Q: What does DD-PBE0 give for diffusion of the interstitial H along the Σ5 (001) twist grain boundary in diamond-cubic Si (q = -1) (remark: not checked against measurements; no finite-size charge correction)?
A: The migration energy along [310] is 0.75 eV.

Q: What does RPBE on r2SCAN geometries give for vacancy-mediated Li diffusion in molybdenum phosphide (space group P-6m2, No. 187) (substituting for Mo, as a complex with a vacant Mo site) (remark: not checked against measurements; a structure wasn't relaxed in its final electronic state; a saddle isn't fully relaxed; activation energies built on it missed their lab check)?
A: The in-plane migration barrier, (001) plane is 3.73 eV, the upper bound on the migration barrier for three-dimensional diffusion is 5.00 eV and the energy of the highest solute–vacancy exchange transition state above the lowest-energy solute–vacancy pair is 0.62 eV.

Q: What does PBEsol give for diffusion of the pair of substitutional Cl and a vacancy on Al sites in bulk Al3Sc (remark: the same calculation in r2SCAN missed its lab check)?
A: The energy barrier for migration is 1.51 eV.

Q: What does r2SCAN give for vacancy-mediated Nb diffusion in ruthenium monosilicide (space group Pm-3m, No. 221) (substituting for Ru, as a complex with a vacant Ru site) (remark: not checked against measurements; an upper bound; activation energies built on it missed their lab check)?
A: The barrier to long-range 3D migration is 3.35 eV and the energy of the highest solute–vacancy exchange transition state above the lowest-energy solute–vacancy pair is 2.29 eV.

Task: estimate the RPBE result for diffusion of the pair of substitutional Al and a vacancy on Ta sites along the (10-13) twin boundary in WC-type TaN (remark: not checked against measurements).
Answer: migration energy along [1-210] 2.30 eV and migration energy along [30-3-2] 4.61 eV

Q: What does optB86b-vdW on r2SCAN geometries give for Ag hopping between interstitial positions in molybdenum monocarbide (space group P-6m2, No. 187) (remark: not checked against measurements)?
A: The in-plane migration barrier, (001) plane is 1.84 eV, the barrier to long-range 3D migration is 3.32 eV, the highest saddle-point energy along the Ag diffusion path relative to bulk Ag is 13.08 eV, the energy cost of the true interstitial over the most stable form, where it replaces a host atom on its site is 1.25 eV and the diffusion barrier between interstitial sites, excluding paths that rest on a host atom's site is 3.44 eV.

Q: What does HSE06 give for V_Mg-mediated Sc_Mg diffusion in B1 magnesia (path: the lowest for long-range travel, charge -1) (remark: not checked against measurements)?
A: The diffusion energy barrier is 2.98 eV, the pressure derivative of the migration barrier, dE_m/dP is 3.9 Å3, the dE_m/dε for in-plane biaxial strain, (001) plane (ε > 0 in tension, min. over orientations) is -158 meV/%, the strain derivative of the migration barrier for biaxial strain in the (001) plane (tensile positive), maximum over orientations is -5 meV/%, the (∂Em/∂ε)_min over orientations, uniaxial stress along [110], tension positive is -198 meV/% and the max. dE_m/dε over orientations (uniaxial stress ∥ [110], tensile ε > 0) is 48 meV/%.

Task: estimate the PBEsol result for diffusion of the N vacancy along the Σ13 (320)[001] symmetric tilt grain boundary in rock-salt TiN (remark: not checked against measurements).
Answer: migration energy along [001] 1.99 eV, migration energy along [2-30] 3.28 eV, migration barrier along the easiest direction, referenced to bulk -1.72 eV and migration barrier in the easiest direction minus the bulk's, plus the segregation energy -2.12 eV

Q: What does PBEsol give for diffusion of the interstitial C along the coincidence interface of C54 TiSi2(001) with Ti-terminated TiN(111) (7:19 commensurate surface cells, twist angle 4.2°, in-plane strains of -3.1% and -3.6% in TiN, axes chosen so that a < b < c) (remark: the same calculation in r2SCAN missed its lab check; an idealized interface; not relaxed in its magnetic state; the interface was relaxed in a higher electronic state)?
A: The migration energy along [110] is 1.74 eV, the Em in the plane, perpendicular to [110] is 1.74 eV, the migration barrier along the easiest direction, referenced to bulk is 0.80 eV and the migration barrier in the easiest direction minus the bulk's, plus the segregation energy is -1.62 eV.

Q: What does PBEsol give for Pt hopping between interstitial positions in zincblende indium(III) phosphide (space group F-43m, No. 216) (path: the lowest for long-range travel, charge 0)?
A: The diffusion energy barrier is 0.73 eV.

Task: estimate the r2SCAN result for He migration by the interstitial mechanism in zinc-blende ZnS (space group F-43m) (path: the lowest for long-range travel, charge 0) (remark: not checked against measurements).
Answer: diffusion energy barrier 0.71 eV, pressure derivative of the migration barrier, dE_m/dP 2.5 Å3, strain derivative of the migration barrier for biaxial strain in the (001) plane (tensile positive) -10 meV/%, (∂Em/∂ε)_min over orientations, uniaxial stress along [110], tension positive -21 meV/% and max. dE_m/dε over orientations (uniaxial stress ∥ [110], tensile ε > 0) 11 meV/%

Q: What does optB86b-vdW on r2SCAN geometries give for Bi migration by the vacancy mechanism in WC (space group P-6m2) (on C's site, paired with a vacancy of C) (remark: not checked against measurements; activation energies built on it missed their lab check)?
A: The in-plane migration barrier, (001) plane is 4.05 eV, the upper bound on the migration barrier for three-dimensional diffusion is 5.31 eV and the energy of the highest solute–vacancy exchange transition state above the lowest-energy solute–vacancy pair is 4.05 eV.

Q: What does RPBE on r2SCAN geometries give for vacancy-mediated Nb diffusion in titanium monosilicide (space group Pnma, No. 62) (on the Ti site, paired with a V_Ti, axes b < c < a) (remark: not checked against measurements; activation energies built on it missed their lab check)?
A: The migration energy along [010] is 3.67 eV, the upper bound on the migration barrier for three-dimensional diffusion is 4.08 eV and the energy of the highest solute–vacancy exchange transition state above the lowest-energy solute–vacancy pair is 3.67 eV.